Simulation summary

At the MACE-MPA-0 (machine-learned potential) level, AgBiO2 (C2/m) shows a V/N of 19.7 A^3/atom.

At the r2SCAN-L level, orthorhombic PdNiSi2 (#26) shows a V/N of 13.5 A^3/atom.

At the r2SCAN+rVV10 level, ScHfRuPt (F-43m) shows a formation energy per atom of -0.95 eV per atom.

According to PBE0, monoclinic Cd2Sn2As2BiSb (#5) (uniaxial strain ∥ [100]: -1.2%) has an E(ε) − E(0) of 0.838 meV atom⁻¹ and a uniaxial stress (tension positive) of -0.730 GPa.